Task: estimate the harmonic transition-state theory on optB88-vdW//rev-vdW-DF2 result for the reaction Rh(acac)(cod)* → Rh(cyclo[CH2CH2CHCHCH2CHCHCH])(acac)* + H* on Rh(111) precovered with 5.7 CO per nm² (1.57 nm² cell, acac: acetylacetonate, cod: 1,5-cyclooctadiene) (remark: the same calculation in rev-vdW-DF2 missed its lab check on clean surfaces' barriers; may be too fast, as any rise to the separated fragments isn't counted).
Answer: base-10 logarithm of the forward reaction rate constant in s⁻¹ at 200 °C 4.5, base-10 logarithm of the forward reaction rate constant in s⁻¹ at 300 °C 6.0 and base-10 logarithm of the forward reaction rate constant in s⁻¹ at 400 °C 7.0

Q: What does PBEsol on r2SCAN+rVV10 geometries give for a short-circuited SrRuO3/PbTiO3/SrRuO3 (001) capacitor with a tetragonal P4mm film and RuO2-terminated electrodes (17 cation layers, PbO-terminated, cubic perovskite SrRuO3 electrodes clamped to the film's in-plane lattice, abrupt interfaces, single-domain state, Ca-terminated top interface (all outermost film cations replaced), downward polarization away from the top interface) (remark: not checked against measurements; sensitive to spin; a band edge is near the Fermi level in r2SCAN+rVV10, so carriers may spill into the film; a band edge is near the Fermi level in r2SCAN+rVV10, so carriers may spill into the film in the reference capacitor)?
A: The Δ(E_CBM − EF) at the top interface relative to the stoichiometric termination is 0.14 eV.

Task: estimate the PBEsol on HSE06 geometries result for Mg on Si's site next to interstitial F in 4H-SiC [P63mc] (4H polytype, charge 0, spin 1/2, on the quasi-cubic site of Si, about Cs symmetry, nucleus: F with 1 C at 1.44 Å and 1 Mg at 1.79 Å, part of the defect, 2.38 Å from the atom with the most spin) (remark: in a test radical the isotropic part was over 25% off the all-electron value).
Answer: isotropic ¹⁹F hyperfine coupling constant 127 MHz and ¹⁹F dipolar hyperfine coupling T (A∥ = A_iso + 2T) 26.5 MHz

Task: estimate the harmonic transition-state theory on RPBE//rev-vdW-DF2 result for the reaction TiF4* + SiI3* → TiF3* + SiFI3* on Si/Ti-terminated C54-TiSi2(131) (axes a < b < c) (remark: only an estimate, as no saddle converged).
Answer: log10(kf/s⁻¹) at 200 °C, per site at unit coverages -6.4, log10(kf/s⁻¹) at 300 °C, per site at unit coverages -3.1 and log10(kf/s⁻¹) at 400 °C, per site at unit coverages -0.8

Task: estimate the DFT (r2SCAN) result for vacancy-mediated Cr diffusion in hexagonal Zr [P63/mmc] (replacing zirconium, with a zirconium-site vacancy as its partner).
Answer: magnetic moment of Cr at the transition state 3.86 Bohr magnetons, relaxation volume at the saddle point -14.4 Å^3 and nearest chromium-zirconium distance at the transition state 2.68 Å

Q: What does r2SCAN+rVV10 give for a Sn atom (bonded to 2 N, and to Al of the surface) of intact adsorbed Sn(NMe2)4 on pristine aluminum (111) substrate (adsorbed at an areal density of 0.91/nm²) (remark: partly dissociated, with a bond stretched by over 18%; at best metastable, as a reacted form is lower)?
A: The d(Sn–N) is 2.07 Å, the Sn–Al(surf) bond length is 2.99 Å and the height above the topmost non-hydrogen atom of the adsorbate-free surface is 2.8 Å.

Task: estimate the DFT (PBEsol) result for the tetragonal FeNi(001) surface [P4/mmm] (L1₀, 17.7 Å slab, relaxed 1×1 cell, cleaved between planes 1.77 Å apart into Ni- and Fe-terminated faces, top Fe atom of the Fe-terminated face).
Answer: outward displacement from the ideal bulk position -0.01 Å, displacement parallel to the surface from the ideal bulk site 0.00 Å, partial charge from Bader analysis 0.12 e, minimum Fe-Ni distance 2.465 Å and local magnetic moment 2.71 Bohr magnetons

Q: What does hybrid DFT (HSE06) give for a vacant As site near the interface of Al2O3 with As-terminated In0.5Ga0.5As(001) (depth 3.8 Å into In0.5Ga0.5As from interface 1 (top As-terminated In0.5Ga0.5As(001)/Al2O3 interface), bonded to 2 Ga and 2 In) (remark: one site in one model)?
A: The total spin magnetisation in charge state +3 is 0.00 Bohr magnetons and the shortest Ga–In separation across the vacancy, charge state +3 is 4.95 Å.

Q: What does hybrid DFT (HSE06) give for a nearest-neighbor Ge_La–Ge_La pair in A-La2O3 (charge -1, spin 1/2, about C1 symmetry, nucleus: La with 7 O at 2.33 to 2.88 Å, 3.81 Å from the atom with the most spin) (remark: this charge is never the stable one; the isotropic part lacks core polarization)?
A: The ¹³⁹La Fermi contact hyperfine coupling is 45.3 MHz and the anisotropic HF constant b of ¹³⁹La (defined by A∥ = a + 2b) is 2.97 MHz.

Task: estimate the HSE06 ΔSCF result for an O atom (bonded to 1 Si at 1.63 Å and 1 Al at 1.69 Å with an angle of 124°; 4.7 Å from the defect's centre; 0.8 Å into the amorphous SiO2 from the interface) at interstitial H (charge -1; 2.2 Å into the amorphous Al2O3 from the interface) in a stack of amorphous Al2O3 on amorphous SiO2 (remark: atoms' shifts narrowly missed their lab check; one small model of the interface; includes a wider rearrangement of the stack; includes this model's interface dipole).
Answer: O 1s core-level shift with respect to the mean binding energy in the interior of a-Al2O3 without the defect -0.34 eV

Task: estimate the DFT (r2SCAN) result for Zn2SnO4 (P4122) with Mo on 6.25% of the Zn sites (1.5×10²¹ cm⁻³) (periodic array of neutral dopants, site beside 6 O, at the undoped r2SCAN lattice) (remark: the same calculation in HSE06 missed its lab check).
Answer: spin-orbit-induced relative change in m*_opt of the undoped host at equivalent rigid-band electron doping 0.0 %

Q: What does LAK ΔSCF on r2SCAN geometries give for the nearest metal to an H on metal at an O vacancy holding one H (charge +1) in amorphous oxide of In and Zn in the atomic ratio 1:2 (remark: not checked against measurements; a learned potential made the glass; some sites include a lasting rearrangement of the glass)?
A: The 1σ of the Zn 2p CLS (N = 18 sites with Zn as that atom) is 0.19 eV.

Task: estimate the DFT (r2SCAN) result for monoclinic (P21/c) Hf0.75Zr0.25O2 with Gd on 6.25% of the cation sites and compensating vacancies on 1.56% of the O sites (stress-free, one quasi-random Hf23Zr7Gd2O63 cell).
Answer: mean static dielectric constant at fixed strain 18.1, minimum principal static dielectric constant (clamped, constant strain) 15.4, intermediate principal component of the static permittivity tensor (clamped) 18.6 and largest principal static dielectric constant at fixed strain 20.2

Task: estimate the DFT (r2SCAN) result for an O atom (bonded to 2 In and 1 Ga; 3.70 Å from the defect) at an O vacancy holding one H (charge +1; as H on metal; the missing O was bonded to 1 Ga and 3 Zn; nearest metals Zn at 2.0 Å, Zn at 2.2 Å, Ga at 2.3 Å, Zn at 2.7 Å and Zn at 3.3 Å) in non-crystalline In–Ga–Zn oxide with [In]:[Ga]:[Zn] = 2:1:2 (remark: such values missed their lab check; a learned potential made the glass).
Answer: C_Q(¹⁷O) 5.39 MHz and EFG tensor asymmetry 0.63

Task: estimate the hybrid DFT (HSE06) result for a Ga dangling bond with three N back-bonds plus an added F atom near the interface between SiO2 and GaN(1-100) (0.6 angstroms inside the GaN from interface 1) (remark: one site in one model).
Answer: total spin magnetisation in charge state 0 0.00 Bohr magnetons, shortest bond distance from the F atom, to a neighbouring Ga, charge state 0 1.753 Å and partial charge of the fluorine atom from intrinsic atomic orbitals, charge state 0 -0.53 e

Task: estimate the ωB97M-V/SMD//B3LYP-D4 result for the reaction of the F⁻ anion with Si(OH)F2–GeH3 (model compound for SiGe) that cleaves the Si–Ge linkage in water (3 added explicit waters, c(etchant) = 1 mol/L, along the associative path) (remark: this method missed its lab check).
Answer: electronic energy of the reactant complex relative to the isolated reactants -52.9 kJ mol⁻¹, electronic energy change from the separated reactants to the first transition state (forming the Si-F bond) -49.3 kJ mol⁻¹, electronic energy of the first intermediate (adduct) relative to the separated reactants -86.3 kJ mol⁻¹, TS2 electronic energy (Si-Ge bond breaks, vs. free reactants) -27.3 kJ mol⁻¹, electronic energy change from the isolated reactants to the second intermediate (bond cleaved, center bearing a new group) -37.3 kJ mol⁻¹ and ΔE(TS3, H transfer) relative to isolated reactants -28.1 kJ mol⁻¹

Q: What does hybrid DFT (HSE06) give for a Re_Sb center in stibnite Sb2S3 (4c site, 6-fold coordinated by sulfur, average site–S distance 2.84 Å) (remark: this charge state isn't settled)?
A: The nearest-neighbour distance dNN of Re (neighbour: S), charge +5 is 2.14 Å, the magnitude of the Re displacement from its lattice site for defect charge +5 is 0.37 Å, the nearest-neighbour distance dNN of Re (neighbour: S), charge +3 is 2.38 Å, the magnitude of the Re displacement from its lattice site for defect charge +3 is 0.33 Å, the nearest-neighbour distance dNN of Re (neighbour: S), charge +1 is 2.25 Å and the magnitude of the Re displacement from its lattice site for defect charge +1 is 0.47 Å.

Q: What does r2SCAN+rVV10 give for the etch step (*Ge)(*GeH)2GeF + H2O(g) → (*GeH)2GeF(OH) + *GeH (H2O breaking the Ge-Ge back bond) on Ge(110), with one H on each top Ge atom (1.36 nm² cell)?
A: The r(Ge–O) (newly formed bond, product) is 1.79 Å and the r(Ge–H) (newly formed bond, product) is 1.54 Å.

Task: estimate the r2SCAN+rVV10 result for the band of the symmetric C-H stretch of CH3 bonded to Si (3 modes per cell) at the reacting site after the step O-H* + SiMe3(NMe2) → O-SiMe3* + HNMe2 on β-Si3N4(0001) with 6.0 OH and 6.0 NH per nm² (1.5 nm² cell) (remark: not checked against measurements; the product may have lower forms).
Answer: absolute IR intensity A per cell (E-field perpendicular to the surface) 2.2 km/mol

Q: What does DFT (r2SCAN) give for a Ga atom (bonded to 4 O; 3.29 Å from the defect) (the higher in coupling of 2 such) at interstitial H (charge -1; as H on metal; nearest metals Ga at 1.6 Å, Ga at 1.8 Å, Ga at 3.3 Å, Ga at 3.3 Å and Ga at 3.4 Å) in Ga2O3 in the amorphous phase (remark: such values missed their lab check; a learned potential made the glass; usually not the lowest form at this charge; the sign means little, as η is near 1)?
A: The C_Q (e²qQ/h) of ⁷¹Ga is 26.8 MHz and the EFG tensor asymmetry is 0.96.

Task: estimate the harmonic transition-state theory on r2SCAN+rVV10//rev-vdW-DF2 result for the dissociation of adsorbed AlI3 into adsorbed AlI2 and adsorbed I on the Al-terminated (110) surface of Al3Ti precovered with 6.4 I per nm² (surface cell area 1.4 nm²) (remark: the same calculation in rev-vdW-DF2 missed its lab check on clean surfaces' barriers; the layer has a lower arrangement that the search missed; the surface itself rearranges; the layer rearranges into a higher form than its reference, and a lower one may exist; only an estimate, as no saddle converged; may be too fast, as any rise to the separated fragments isn't counted).
Answer: common logarithm of the reaction probability per surface collision from the gas phase at 300 °C, layer blocking not included -19.4

Task: estimate the DFT (r2SCAN) result for scandium and tungsten co-doped o-Hf0.5Zr0.5O2 (Pbcn), dopant contents 6.25% Sc and 3.12% W of cation sites (fully relaxed, single Zr15Hf14Sc2WO64 SQS) (remark: not checked against measurements).
Answer: smallest pseudocubic lattice constant 4.933 Å, median of the three pseudocubic lattice parameters 5.223 Å and maximum pseudocubic lattice parameter 5.730 Å

Task: estimate the ωB97X-D3(BJ) result for the transition state of the gas-phase protolysis Sn(OH)2Cl2 + H2O → Sn(OH)3Cl + HCl (singlet path).
Answer: unsigned imaginary frequency νi 507 cm⁻¹ and overall charge on the first reactant's atoms by Hirshfeld (stockholder) partitioning -0.04 e

Task: estimate the hybrid DFT (HSE06) result for Cl on O's site next to Nb on Zr's site in monoclinic ZrO2 [P21/c] (charge 0, spin 1, on the O site with 3 Zr at a mean 2.09 Å, about C1 symmetry, nucleus: Zr with 6 O at 2.04 to 2.26 Å and 1 Cl at 2.62 Å, 3.6 Å from the atom with the most spin) (remark: hardly checked against measurements for such a metal; the isotropic part lacks core polarization).
Answer: ⁹¹Zr dipolar hyperfine term T (A∥ = a_iso + 2T) -0.45 MHz